{"formula": "gaseous Si(NMe2)2(OEt)", "case": "name: bis(dimethylamido)(ethoxo)silicon", "xc": "ωB97M-V without VV10//ωB97X-D3(BJ)", "permanent electric dipole moment [D]": 0.91}